{"formula": "NiPdSi2(110) slab", "sg": "Pmc21, No. 26", "xc": "the study of adsorption in the RPA (on RPBE's orbitals and structures)", "energy of CO on one atom less that at its best other site, in the RPA [eV]": -0.37}
{"formula": "Ta4AlC3 MAX phase(0001) slab", "xc": "the study of adsorption in the RPA (on RPBE's orbitals and structures)", "energy of CO on one atom less that at its best other site, in the RPA [eV]": 0.16}
{"formula": "NbIr5(131) slab", "sg": "Cmmm, No. 65", "xc": "the study of adsorption in the RPA (on RPBE's orbitals and structures)", "energy of CO on one atom less that at its best other site, in the RPA [eV]": -0.44}
{"formula": "Pt6CuSn", "sg": "Fm-3m", "case": "(111) surface", "xc": "the study of adsorption in the RPA (on RPBE's orbitals and structures)", "energy of CO on one atom less that at its best other site, in the RPA [eV]": 0.03, "energy of H on one atom less that at its best other site, in the RPA [eV]": 0.11}
{"formula": "WRu3(0001) slab", "sg": "P63/mmc, No. 194", "xc": "the study of adsorption in the RPA (on RPBE's orbitals and structures)", "energy of CO on one atom less that at its best other site, in the RPA [eV]": -0.03}
{"formula": "Sr2GaSi(001) slab", "sg": "Amm2, No. 38", "xc": "the study of adsorption in the RPA (on RPBE's orbitals and structures)", "energy of CO on one atom less that at its best other site, in the RPA [eV]": 0.47}
{"formula": "V3Rh2", "sg": "I4/mmm", "case": "(001) surface", "xc": "the study of adsorption in the RPA (on RPBE's orbitals and structures)", "energy of CO on one atom less that at its best other site, in the RPA [eV]": -0.25, "energy of H on one atom less that at its best other site, in the RPA [eV]": 0.08}
{"formula": "Cu6ZnGe(0001) slab", "sg": "P-6m2, No. 187", "xc": "the study of adsorption in the RPA (on RPBE's orbitals and structures)", "energy of CO on one atom less that at its best other site, in the RPA [eV]": -0.10}
{"formula": "SrPd6As4(0001) slab", "sg": "P-6m2, No. 187", "xc": "the study of adsorption in the RPA (on RPBE's orbitals and structures)", "energy of CO on one atom less that at its best other site, in the RPA [eV]": 0.05}
{"formula": "BaPt2Al(100) slab", "sg": "Pmmn, No. 59", "xc": "the study of adsorption in the RPA (on RPBE's orbitals and structures)", "energy of CO on one atom less that at its best other site, in the RPA [eV]": 0.08}
{"formula": "LiZrPd6(101) slab", "sg": "P4/mmm, No. 123", "xc": "the study of adsorption in the RPA (on RPBE's orbitals and structures)", "energy of CO on one atom less that at its best other site, in the RPA [eV]": 0.35}
{"formula": "Tb2NiSi(001) slab", "sg": "Amm2, No. 38", "xc": "the study of adsorption in the RPA (on RPBE's orbitals and structures)", "energy of CO on one atom less that at its best other site, in the RPA [eV]": 0.30}
{"formula": "Dy4Ni3Ga(001) slab", "sg": "Pmm2, No. 25", "xc": "the study of adsorption in the RPA (on RPBE's orbitals and structures)", "energy of CO on one atom less that at its best other site, in the RPA [eV]": 0.26}
{"formula": "hexagonal Pd2Ge", "sg": "P-62m", "case": "(0001) surface, sites: 2", "xc": "the study of adsorption in the RPA (on RPBE's orbitals and structures)", "energy of CO on one atom less that at its best other site, in the RPA [eV]": -0.19}
{"formula": "Pd5Au2Sb(001) slab", "sg": "I4/mmm, No. 139", "xc": "the study of adsorption in the RPA (on RPBE's orbitals and structures)", "energy of CO on one atom less that at its best other site, in the RPA [eV]": 0.01}
{"formula": "LiIr3(010) slab", "sg": "Imm2, No. 44", "xc": "the study of adsorption in the RPA (on RPBE's orbitals and structures)", "energy of CO on one atom less that at its best other site, in the RPA [eV]": -0.25}